DFT results

[r2SCAN+rVV10] selenium (space group P212121): mean Bader basin volume (Se) = 31.2 Å³
[r2SCAN shifted to the HSE06 gap] CaHfO3 (space group Imma): refractive index at long wavelengths = 1.95, electronic permittivity = 3.82, refractive index at 589 nm = 1.99, birefringence at long wavelengths = 0.019, birefringence at 589 nm = 0.019, Abbe number = 44
[r²SCAN] TiNb2Ir5 (space group Pbam): states at the Fermi level per eV per atom of its element (Ti 3d) = 0.93, states at the Fermi level per eV per atom of its element (Nb 4d) = 0.59, states at the Fermi level per eV per atom of its element (Ir 5d) = 0.35
[r²SCAN] BaPdPtAs2 (space group I4/mmm): mean Bader charge (Ba) = 1.32 e, mean Bader charge (Pd) = -0.26 e, mean Bader charge (Pt) = -0.69 e, mean Bader charge (As) = -0.19 e
[r2SCAN+rVV10] TaNb2VSe8 (space group R3m): magnetisation = 0.16 T, spin polarisation at Fermi level = -42 %
[r2SCAN+rVV10] Cd(BrO3)2·2H2O (space group P212121): electrons per atom (filled shells, O 2p) = 4.8, band centre from the valence band top (filled shells, O 2p) = -2.41 eV
[r2SCAN+rVV10] CuC10N2H8Br4 (space group P-1): mean electron mass = 20.00 electron masses
[r2SCAN+U+rVV10 shifted to the HSE06 gap] RbSrVCl6 (space group P312): refractive index at long wavelengths = 1.65, electronic permittivity = 2.71, refractive index at 589 nm = 1.68, birefringence at long wavelengths = 0.019, birefringence at 589 nm = 0.021, Abbe number = 31